{"compound": "substrate-free HfO₂ film with a thickness of 2 cation layers, cut parallel to the (111) plane of the polar Pca21 crystal", "system": "polar axis [001], adsorbed species: OH⁻ (positive face) and H⁺ (negative face), 1 each per 45 Å²", "method": "one-shot HSE06 on r²SCAN+rVV10 orbitals and geometries", "remark": "not checked against measurements; sensitive to the arrangement of H; the k-mesh can miss a band edge", "electron affinity (from the bulk band edge, polarization's positive face) [eV]": 1.86, "electron affinity (from the bulk band edge, polarization's negative face) [eV]": 1.09}
{"compound": "gaseous PO2⁻", "system": "singlet, anion of: phosphorus dioxide", "method": "ωB97X-D3(BJ)", "P-O distance (center to ligand) [Å]": 1.500, "O-P-O angle [degrees]": 119}
{"compound": "the aqueous equilibrium [NbO(OH)4(H2O)]⁻ ⇌ [NbO2(OH)3]²⁻ + H2O + H⁺", "method": "LC-ωPBE-D3(BJ)/SMD//B3LYP-D4 with no outer waters and a literature proton hydration energy", "remark": "the same calculation in ωB97M-V/SMD missed its lab check; the method's mean absolute error on like measurements is 4.1 log units", "pKa at 25 °C": 16.8}
{"compound": "dissociative electron attachment to gas-phase SiCl₃(OSiH₃) yielding SiCl₂(OSiH₃)⁻ + Cl", "method": "r²SCAN-D4//ωB97X-D3(BJ)", "remark": "not checked against measurements", "thermochemical threshold energy at 0 K [eV]": 2.22}
{"compound": "loss of a C atom from CCHCCHCHCC* to the Ru(0001) surface, leaving CCHCHCCHC* + C*", "method": "RPBE//rev-vdW-DF2", "activation barrier from the adsorbed reactant [eV]": 1.17}
{"compound": "gas-phase dissociative electron attachment e⁻ + SeCl(NEtMe) → SeCl⁻ + NEtMe", "method": "B2GP-PLYP-D3(BJ)//ωB97X-D3(BJ)", "remark": "not checked against measurements", "thermochemical threshold energy at 0 K [eV]": -0.03}
{"compound": "one H2 molecule on free-standing monolayer 1H-WS2 with two S vacancies, one in each face and as close as they can be", "system": "at its physisorption site", "method": "HSE06-D3(BJ) on r²SCAN+rVV10 geometries", "remark": "the molecule can also react with the sheet", "computed gap between the filled and empty levels at Γ (in a periodic sheet of 79 atoms) [eV]": 1.82}
{"compound": "Si(111) slab with a single H atom adsorbed on every top-layer atom", "system": "cell's unreacted Si-H bonds (4, held in place) around the step Si-H* + SiMe3(NMe2) → Si-SiMe3* + HNMe2, 1.2 nm² supercell", "method": "PBEsol Born charges", "remark": "not checked against measurements; rough, from few k-points", "summed infrared intensity of their stretches (before the step, field normal to the surface) [km/mol]": 46}